Computed values

HSE06 hybrid DFT gives tetragonal Ti3RhNi2 (space group P4/mmm) a volume of 13.9 Å³ per atom.
r2SCAN meta-GGA predicts that trigonal Ga3Al2BAs6 (space group P3m1) has a volume of 21.3 Å³ per atom.
PET-OMAD-S (machine-learned potential) predicts that rhombohedral CdInAsS (space group R3m) has a volume of 26.6 Å³ per atom.
PET-OMat-S (machine-learned potential) predicts that HgMnSSe (space group Cm) (remark: not the ground state) has a volume of 26.1 Å³ per atom.